In experiments on NiSi2 (Fm-3m), the formation enthalpy is -94.2 kJ/mol (298 K). PBEsol gives nickel disilicide (space group Fm-3m) an E_f of -0.45 eV atom⁻¹.